Q: What does mBJ give for NaAgGa₂S₄ [I4̄2m, No. 121]?
A: The electron band mass is 0.33 mₑ.